{"formula": "amorphous Ga23.9Sn9.1W3.3O63.8", "xc": "r2SCAN+rVV10", "remark": "a learned potential made the glass", "density (d) [g/cm³]": 5.827, "Young's modulus E [GPa]": 108, "average cation coordination number": 5.02, "average distance between bonded atoms [Å]": 1.943, "per-atom formation energy [eV atom⁻¹]": -1.95}
{"formula": "amorphous Ta23.1La7.7O69.2", "xc": "r2SCAN with HSE06's shift", "remark": "a learned potential made the glass", "theoretical optical band gap (Tauc) [eV]": 4.75, "n at 633 nm": 2.109}
{"formula": "amorphous gallium-germanium-tellurium (22 at.% Ga, 25 at.% Ge and 53 at.% Te)", "xc": "DFT-r2SCAN", "remark": "a learned potential made the glass", "dielectric constant κ (static)": 18.8}
{"formula": "amorphous silicon-selenium (46 at.% Si and 54 at.% Se)", "xc": "r2SCAN with HSE06's shift", "remark": "a learned potential made the glass; this method failed a lab check: Tauc gap, between like materials", "theoretical optical band gap (Tauc) [eV]": 2.11}
{"formula": "amorphous Na-doped SiO2 (15 cation % Na)", "xc": "r2SCAN with HSE06's shift", "remark": "a learned potential made the glass", "theoretical optical band gap (Tauc) [eV]": 7.01, "n at 633 nm": 1.461}
{"formula": "amorphous Si24Ti4B2.7P2.7O66.7", "xc": "r2SCAN with HSE06's shift", "remark": "a learned potential made the glass", "theoretical optical band gap (Tauc) [eV]": 4.94, "n at 633 nm": 1.551}
{"formula": "amorphous Hf14.3La8.3Ta8.3Si2.3O66.7", "xc": "r2SCAN+rVV10", "remark": "a learned potential made the glass", "density (d) [g/cm³]": 7.780, "Young's modulus E [GPa]": 106, "average cation coordination number": 6.30, "average distance between bonded atoms [Å]": 2.172, "per-atom formation energy [eV atom⁻¹]": -3.53}
{"formula": "amorphous Zn33.6Ga13.1O53.3", "xc": "r2SCAN with HSE06's shift", "remark": "a learned potential made the glass", "n at 633 nm": 1.981}
{"formula": "amorphous Hf85Al15 oxide", "xc": "r2SCAN with HSE06's shift", "remark": "a learned potential made the glass", "theoretical optical band gap (Tauc) [eV]": 5.53, "n at 633 nm": 2.042}
{"formula": "amorphous Zn69Sn31 oxide", "xc": "DFT-r2SCAN", "remark": "a learned potential made the glass", "dielectric constant κ (static)": 13.0}
{"formula": "amorphous Hf47Al32La21 oxide", "xc": "r2SCAN+rVV10", "remark": "a learned potential made the glass", "density (d) [g/cm³]": 7.017, "Young's modulus E [GPa]": 120, "average cation coordination number": 5.92, "average distance between bonded atoms [Å]": 2.135, "per-atom formation energy [eV atom⁻¹]": -3.60}
{"formula": "amorphous In48Al28Mg12Sn12 oxide", "xc": "r2SCAN+rVV10", "remark": "a learned potential made the glass", "density (d) [g/cm³]": 5.553, "Young's modulus E [GPa]": 118, "average cation coordination number": 5.25, "average distance between bonded atoms [Å]": 2.045, "per-atom formation energy [eV atom⁻¹]": -2.28}